First-principles data

r2SCAN+rVV10//rev-vdW-DF2 predicts that the Si2H6/CoSi(100) adsorption system (Co/Si-terminated, 4.3 PF3/nm² preadsorbed) (supercell area of 1.17 nm²) (remark: the same calculation in rev-vdW-DF2 missed its lab check on clean surfaces; the slab's lower magnetic state isn't used) has an adsorption energy (negative if bound) of -1.30 eV.
optB88-vdW//rev-vdW-DF2 gives Ni(iPr-amd)2 adsorbed on Ni/Si-terminated NiSi(111) precovered with 7.8 Ni per nm² (1.54 nm² cell, iPr-amd: N,N'-diisopropylacetamidinate) (remark: the same calculation in rev-vdW-DF2 missed its lab check on clean surfaces; the surface itself rearranges; close to its periodic image, so may depend on the cell's size) an adsorption energy (negative if bound) of -4.55 eV.
optB88-vdW//rev-vdW-DF2 gives atomic F adsorbed on Si-terminated MnP-type RhSi(011) (axes b < a < c) precovered with 7.6 F per nm² (supercell area of 1.58 nm²) (remark: the same calculation in rev-vdW-DF2 missed its lab check on clean surfaces; the surface itself rearranges; the layer rearranges into a higher form than its reference, and a lower one may exist; an adsorbed state may be short-lived; the search may have missed a lower arrangement of the layer) an adsorption energy (negative if bound) of -5.06 eV and a change in adsorption energy from the clean surface (positive if weaker) of 0.43 eV.
RPBE-D3//r2SCAN+rVV10 predicts that Hf(NEtMe)4 adsorbed on hydroxylated β-Ga2O3(010), with 5.8 terminal OH and 5.8 bridging OH per nm² (coverage 0.49 per nm², intact) (remark: not checked against measurements; at best metastable, as a reacted form is lower in r2SCAN+rVV10) has an adsorption energy (negative if bound) of -1.17 eV.
RPBE//rev-vdW-DF2 gives CH3CH2I adsorbed on Ru(0001) precovered with 4.9 C2H5 per nm² (1.02 nm² cell) (remark: the same calculation in rev-vdW-DF2 missed its lab check on clean surfaces; the layer has a lower arrangement that the search missed; the search may have missed a lower arrangement of the layer) an adsorption energy (negative if bound) of 0.45 eV and a change in adsorption energy from the clean surface (positive if weaker) of 0.89 eV.
RPBE//rev-vdW-DF2 predicts that Al(CH3CH(CH2)CH3)3 adsorbed on Al-terminated RuAl(100) precovered with 22.3 Ru per nm² (1.61 nm² cell) (remark: the same calculation in rev-vdW-DF2 missed its lab check on clean surfaces; a bond is so stretched that an adsorbate may be little more than its pieces; an adsorbed state may be short-lived; it may split as it lands; the search may have missed a lower arrangement of the layer) has an adsorption energy (negative if bound) of -1.44 eV and a change in adsorption energy from the clean surface (positive if weaker) of -1.64 eV.
RPBE//rev-vdW-DF2 gives adsorbed 1,3-cyclohexadiene on Mo(110) at a CH2CHCH2 precoverage of 2.7 nm⁻² (1.12 nm² cell, chd: 1,3-cyclohexadiene) (remark: the same calculation in rev-vdW-DF2 missed its lab check on clean surfaces) an adsorption energy (negative if bound) of 0.11 eV and a change in adsorption energy from the clean surface (positive if weaker) of 1.11 eV.
optB88-vdW//rev-vdW-DF2 predicts that SiH2I2/Si-terminated NiSi2(111) with an Cl precoverage of 8.7 nm⁻² (supercell area of 1.15 nm²) (remark: the same calculation in rev-vdW-DF2 missed its lab check on clean surfaces; the surface itself rearranges) has an adsorption energy (negative if bound) of -0.51 eV and a change in adsorption energy from the clean surface (positive if weaker) of 0.14 eV.
r2SCAN+rVV10//rev-vdW-DF2 predicts that IrCl(CO)3 adsorbed on Si-terminated IrSi(011) (axes b < a < c) precovered with 7.6 CH3 per nm² (supercell area of 1.57 nm²) (remark: the same calculation in rev-vdW-DF2 missed its lab check on clean surfaces; an adsorbed state may be short-lived) has an adsorption energy (negative if bound) of -0.58 eV.
r2SCAN+rVV10 predicts that pyridine adsorbed on bare TaC(100) (coverage 0.78 per nm², intact) (remark: this method missed its lab check) has an adsorption energy (negative if bound) of -1.41 eV.
HSE06-D3//r2SCAN+rVV10 gives BCl3 on GaN(10-10) with full NH2 coverage of the top Ga atoms and full H coverage of the top N atoms (one per atom) (intact molecule, surface coverage 1.01 nm^-2) (remark: not checked against measurements) an adsorption energy (negative if bound) of -2.08 eV.
rev-vdW-DF2//r2SCAN+rVV10 gives AsH3 adsorbed on bare wurtzite ZnO(10-10) (coverage 0.75 per nm², intact) (remark: not checked against measurements) an adsorption energy (negative if bound) of -0.75 eV.